r2SCAN+SOC run on WHg2TlF6 in Immm finished: formation enthalpy = -1.98 eV per atom
DD-r2SCANH run on monoclinic Ca3N2 in No. 12, substitutional C impurity at the N site (C_N) (site 2 of 3), substitution level 1/12 finished: calculated largest energy gap near the Fermi level = 2.143 eV, calculated energy separation between the highest filled and lowest empty states = 2.143 eV, total spin moment per cell = 1 Bohr magnetons, largest single-site spin moment (m_max) = 0.680 Bohr magnetons; vs observed: undoped Ca3N2 (α, anti-bixbyite, Ia-3): band gap = 1.55 eV
r2SCAN meta-GGA run on rhombohedral InScO3 in No. 148, substitutional Cl impurity at the O site (Cl_O), 16.7% Cl substitution (remark: doubtful: the moment doesn't fit the electron count, so bands are partly filled on this k-mesh) finished: total spin moment per cell = 0.664 Bohr magnetons, largest single-site spin moment (m_max) = 0.267 Bohr magnetons
DFT-LDA run on tetragonal RhIr2Cr(100) surface in No. 119, 7.5 Å thick (remark: doubtful) finished: work function Φ = 4.99 eV
WC run on tetragonal NiCoRu2Sr4Si4 in No. 121 finished: D(E) averaged from about 0.4 eV below to about 0.4 eV above EF = 0.584 states/eV per atom
PET-OMat-S (machine-learned potential) run on Pb6SSe3Te2 in C2/m finished: isotropic shear modulus μ (Hill approximation) = 21.14 GPa, polycrystalline Young's modulus (Hill) = 54.20 GPa, Voigt-Reuss-Hill Poisson ratio ν_VRH = 0.282
r2SCAN meta-GGA run on K2NaInP2 in C2/c, neutral K vacancy, 24-atom cell finished: total spin moment per cell = 0.947 Bohr magnetons, largest single-site spin moment (m_max) = 0.097 Bohr magnetons
r2SCAN meta-GGA run on tetragonal Al3InP4 in No. 115, neutral interstitial P (P_i), 64-atom cell, chemical potentials of the pure elements finished: defect formation energy = 3.66 eV